crystal  symmetry  theory  net magnetization [Bohr magnetons per atom]  measured
Mn$_3$AlC  Pm-3m, #221  r²SCAN  0.00  saturation moment per atom = 0.75 μB (cubic perovskite)
Cr$_2$Mo$_4$O$_9$  P-3c1, #165  r2SCAN+U  0.00  -